Calculated properties

[r2SCAN meta-GGA] YSc5Ru4 in P4/mmm: ρλ product along the least favorable axis = 13.1 ×10⁻¹⁶ Ω m²